Calculated properties

1. K3WS4 in Pnma, no. 62: r²SCAN+rVV10 electric field gradient (EFG) V_zz at tungsten nuclei -15.3 ×10²¹ V/m², (V_xx − V_yy)/V_zz at the W site 0.18
2. Ba2Ag6ZnSn in R-3m, no. 166: r2SCAN electric field gradient (EFG) V_zz at barium nuclei -4.18 ×10²¹ V/m², (V_xx − V_yy)/V_zz at the Ba site 0.00, unsigned quadrupole coupling constant (QCC) of Ba 23.8 MHz, max. NQR freq. (Ba) 11.9 MHz, electric field gradient (EFG) V_zz at silver nuclei -8.82 ×10²¹ V/m², (V_xx − V_yy)/V_zz at the Ag site 0.42
3. Cs2MgCrS4 in Fddd, no. 70: r²SCAN+rVV10 unsigned quadrupole coupling constant (QCC) of Mg 6.65 MHz, max. NQR freq. (Mg) 1.98 MHz, electric field gradient (EFG) V_zz at chromium nuclei -0.75 ×10²¹ V/m², (V_xx − V_yy)/V_zz at the Cr site 0.81, unsigned quadrupole coupling constant (QCC) of Cr 2.72 MHz, max. NQR freq. (Cr) 1.50 MHz
4. Na3Cr3TiS8 in R-3m, no. 166: r2SCAN hull distance 7 meV atom⁻¹, cohesion energy 4.11 eV/atom, ρ_calc 3.11 g/cc